DFT results

According to r²SCAN+SOC, HgZnSe2 (space group Cm) has an orientationally averaged effective hole mass (harmonic average) of 0.086 m_0.

According to r2SCAN, Al4C2SSe (space group I-4) has an orientationally averaged effective hole mass (harmonic average) of 0.465 m_0, a polycrystalline shear modulus in the Voigt-Reuss-Hill approximation of 71.88 GPa, a modulus of elasticity (Hill average) of 178.8 GPa, a C11 of 181.9 GPa and a C12 of 79.36 GPa.

At the mBEEF level, AlGaPBi (space group Cc) shows an orientationally averaged effective hole mass (harmonic average) of 0.131 m_0.

At the optPBE-vdW level, RbMgInBr6 (space group P312) (remark: doubtful) shows an orientationally averaged effective hole mass (harmonic average) of 4.245 m_0.

According to LDA (VWN), RbInO2 (space group R3m) (remark: doubtful) has an orientationally averaged effective hole mass (harmonic average) of 1.854 m_0.

According to PBEsol, Ba5RaAs3I3 (space group Cm) (remark: doubtful) has an orientationally averaged effective hole mass (harmonic average) of 1.172 m_0.

At the r²SCAN-L level, KTiO3 (space group C2/m) (remark: doubtful) shows an orientationally averaged effective hole mass (harmonic average) of 3.806 m_0.

According to BEEF-vdW, Ca2ZnTe2S (space group Immm) has an orientationally averaged effective hole mass (harmonic average) of 0.496 m_0.

According to vdW-DF3-opt1, ScPO4 (space group P2/c) has an orientationally averaged effective hole mass (harmonic average) of 1.940 m_0.

At the TASK level, LiLu2NbO6 (space group R3) (remark: doubtful) shows an orientationally averaged effective hole mass (harmonic average) of 2.501 m_0.

According to PBEsol, KZn2BO3Br2 (space group R32) has an orientationally averaged effective hole mass (harmonic average) of 2.084 m_0, a polycrystalline shear modulus in the Voigt-Reuss-Hill approximation of 13.50 GPa, a modulus of elasticity (Hill average) of 35.65 GPa, a C11 of 88.54 GPa, a C12 of 36.12 GPa and a C13 of 18.88 GPa.

According to rVV10, ZrMo2S8 (space group P-3m1) has an orientationally averaged effective hole mass (harmonic average) of 0.699 m_0.

According to TASK, SrLi2SiTe4 (space group I222) has an orientationally averaged effective hole mass (harmonic average) of 0.536 m_0.

At the vdW-DF3-opt2 level, Rb2NaIrCl6 (space group Fm-3m) shows an orientationally averaged effective hole mass (harmonic average) of 2.192 m_0, a polycrystalline shear modulus in the Voigt-Reuss-Hill approximation of 14.84 GPa, a modulus of elasticity (Hill average) of 37.82 GPa, a C11 of 57.87 GPa, a C12 of 13.02 GPa and a C44 of 11.19 GPa.

At the r2SCAN level, Ba3TaN3 (space group Cmcm) shows an orientationally averaged effective hole mass (harmonic average) of 0.953 m_0.

According to PBEsol, KLu2TaO6 (space group C2/m) (remark: doubtful) has an orientationally averaged effective hole mass (harmonic average) of 1.952 m_0.

According to TPSS, LiTiPdGa (space group F-43m) has an orientationally averaged effective hole mass (harmonic average) of 1.026 m_0.

At the TASK level, InGaS2 (space group P3m1) shows an orientationally averaged effective hole mass (harmonic average) of 0.507 m_0.

According to PBEsol, Cd4BeTe5 (space group R3m) has an orientationally averaged effective hole mass (harmonic average) of 0.190 m_0.

According to SCAN, RbAgSe (space group P63/mmc) has an orientationally averaged effective hole mass (harmonic average) of 0.142 m_0.

At the vdW-DF2 level, Ba4CdTe5 (space group I4/mmm) shows an orientationally averaged effective hole mass (harmonic average) of 0.692 m_0.

At the WC level, Al3PAsSb (space group C222) shows an orientationally averaged effective hole mass (harmonic average) of 0.240 m_0.

At the PBEsol level, KLi2Bi (space group Pmmn) shows an orientationally averaged effective hole mass (harmonic average) of 0.155 m_0, a polycrystalline shear modulus in the Voigt-Reuss-Hill approximation of 10.71 GPa, a modulus of elasticity (Hill average) of 26.28 GPa, a highest Gamma-point phonon wavenumber of the calculated cell of 374.4 cm-1, a ν_VRH of 0.227 and a vL (polycrystal) of 2.806 km s⁻¹.

According to r²SCAN+D3(BJ)-ATM, K3HF2 (space group Immm) has an orientationally averaged effective hole mass (harmonic average) of 2.455 m_0.